Computed values

Within PBEsol, Cr5 W3 (Amm2, orthorhombic) is found to have a density of 12.94 g/cm³, an energy above competing phases of 104 meV/atom and a states at Fermi level of 0.67 per eV per atom. Within r²SCAN+rVV10, Y2CuSb4 (P4/nmm) is found to have a density of 7.02 g/cm³, an energy above competing phases of 54 meV/atom, a cohesive energy of 4.19 eV/atom and a states at Fermi level of 0.32 per eV per atom. B2 Ti1 V1 (Amm2, orthorhombic) was studied in r2SCAN, where its density equals 5.14 g/cm³, its cohesive energy equals 6.33 eV/atom and its states at Fermi level equals 0.469 per eV per atom. Within r2SCAN, Cr3 Mg2 S8 Sc1 (R-3m, rhombohedral) is found to have a density of 3.07 g/cm³, an energy above competing phases of 21 meV/atom and a cohesive energy of 4.40 eV/atom. Fe6Ga2B (P-62m) was studied in r2SCAN, where its density equals 7.74 g/cm³, its energy above competing phases equals 20 meV/atom, its cohesive energy equals 4.57 eV/atom and its states at Fermi level equals 0.63 per eV per atom. Within r²SCAN+rVV10, Al1 Ta3 (Pm-3n, cubic) is found to have a density of 13.72 g/cm³, an energy above competing phases of 78 meV/atom, a cohesive energy of 7.34 eV/atom and a states at Fermi level of 1.34 per eV per atom. Within r²SCAN+rVV10, Bi8 Ce4 Pd3 (P-4m2, tetragonal) is found to have a density of 10.30 g/cm³, an energy above competing phases of 0 meV/atom, a cohesive energy of 4.16 eV/atom and a states at Fermi level of 0.59 per eV per atom. Ba3InSe4Cl (I4/mcm) was studied in r²SCAN+rVV10, where its density equals 5.30 g/cm³, its energy above competing phases equals -1 meV/atom and its cohesive energy equals 4.45 eV/atom. Ge2 Mo1 Ti2 (P4/mbm, tetragonal) was studied in r2SCAN, where its density equals 7.19 g/cm³, its energy above competing phases equals -17 meV/atom, its cohesive energy equals 5.14 eV/atom and its states at Fermi level equals 0.32 per eV per atom. Pb1 Se3 Te1 (Pnma, orthorhombic) was studied in r²SCAN+rVV10, where its density equals 6.85 g/cm³, its energy above competing phases equals 7 meV/atom and its cohesive energy equals 3.01 eV/atom. potassium trisulfide (Cmc21, orthorhombic) was studied in r²SCAN+rVV10, where its density equals 2.20 g/cm³, its energy above competing phases equals -35 meV/atom and its cohesive energy equals 3.19 eV/atom. When it is measured, the density is 2.102 g/cm³. Within r2SCAN, Gd2 Ir2 Mg1 (P4/mbm, tetragonal) is found to have a density of 11.17 g/cm³, an energy above competing phases of 108 meV/atom, a cohesive energy of 5.43 eV/atom and a states at Fermi level of 0.47 per eV per atom. BaPtIn6 (P4/mmm) was studied in r²SCAN+rVV10, where its density equals 8.15 g/cm³, its energy above competing phases equals 16 meV/atom, its cohesive energy equals 3.56 eV/atom and its states at Fermi level equals 0.29 per eV per atom. Ca2 H1 Na1 O9 Si3 (P-1, triclinic) was studied in r2SCAN, where its density equals 2.88 g/cm³, its energy above competing phases equals -21 meV/atom and its cohesive energy equals 5.88 eV/atom. Experiment gives Ca2 H1 Na1 O9 Si3 (P-1) a density of 2.86 g/cm³ (pectolite, specific gravity). Within r²SCAN+rVV10, Ge1 Sc3 Se2 (C2/m, monoclinic) is found to have a density of 4.94 g/cm³, an energy above competing phases of -19 meV/atom, a cohesive energy of 5.31 eV/atom and a states at Fermi level of 0.31 per eV per atom. Na7Al2Sb5 (P21/m) was studied in r²SCAN+rVV10, where its density equals 3.67 g/cm³, its energy above competing phases equals -29 meV/atom and its cohesive energy equals 2.61 eV/atom. As measured, Na7Al2Sb5 (monoclinic) has a density of 3.6 g/cm³ (calculated from X-ray cell). Cu6ZnGe (P4/mmm) was studied in r²SCAN+rVV10, where its density equals 9.01 g/cm³, its energy above competing phases equals 7 meV/atom, its cohesive energy equals 3.85 eV/atom and its states at Fermi level equals 0.31 per eV per atom. Within r2SCAN, Mg1 Nb4 O32 Sr23 (Cm, monoclinic) is found to have a density of 4.78 g/cm³, an energy above competing phases of 95 meV/atom and a cohesive energy of 5.59 eV/atom. NaUF6 (Fm-3m) was studied in r²SCAN+rVV10, where its density equals 3.85 g/cm³, its energy above competing phases equals 22 meV/atom and its cohesive energy equals 5.20 eV/atom. Y5Tl2Te2 (Cmce) was studied in r²SCAN+rVV10, where its density equals 7.23 g/cm³, its energy above competing phases equals 1 meV/atom, its cohesive energy equals 4.48 eV/atom and its states at Fermi level equals 0.41 per eV per atom. Within r2SCAN, Ti2NbC3 (P-3m1) is found to have a density of 5.91 g/cm³, an energy above competing phases of 10 meV/atom, a cohesive energy of 7.33 eV/atom and a states at Fermi level of 0.26 per eV per atom. Within r²SCAN+rVV10, As1 C3 F8 N3 (C2/c, monoclinic) is found to have a density of 2.71 g/cm³, an energy above competing phases of 111 meV/atom and a cohesive energy of 4.54 eV/atom. Within r2SCAN, chalcopyrite zinc tin arsenide is found to have a density of 5.48 g/cm³, an energy above competing phases of -93 meV/atom and a cohesive energy of 2.88 eV/atom. When ZnSnAs2 (I-42d) is measured, the density is 5.534 g/cm³ (chalcopyrite, X-ray). Within r²SCAN+rVV10, Nd4 O4 Se3 (Amm2, orthorhombic) is found to have a density of 6.69 g/cm³ and an energy above competing phases of -22 meV/atom. In experiments on it, the density is 6.86 g/cm³ (X-ray density).